Calculated properties

formula, space group, functional, CBM effective mass [m_0]
Cu2ZnSiSe2Te2, No. 5, HSE06, 0.14